First-principles data

RPBE gives diffusion of phosphorus along the Σ5 (210)[001] symmetrical tilt grain boundary in body-centered cubic molybdenum (remark: the same calculation in r2SCAN missed its lab check; may depend on the cell's width) an energy change on segregation from the lowest-energy site in bulk Mo (negative if energetically favourable) of -2.33 eV.